DFT results

DFT (PBEsol) run on trigonal Pt₃TeSe₅ (P3m1) (remark: doubtful: it includes the strain energy of another functional's geometry) finished: formation energy = -0.39 eV/atom